First-principles data

Task: estimate the PBE+D3(BJ) result for monoclinic Ga3Al2InN6 (space group Cm) (remark: doubtful: it includes the strain energy of another functional's geometry).
Answer: energy of mixing ΔE_mix (reference states: InGa5N6 and InAl5N6, both in space group Cm) -1.666 meV atom⁻¹